Calculated properties

Within PBEsol, ThPb (Fm$\bar{3}$m, No. 225) is found to have a theoretical band gap E$_g$ of 0.00 eV.

MgPd$_5$Se (P4/mmm, No. 123) was studied in r²SCAN, where its theoretical band gap E$_g$ equals 0.00 eV.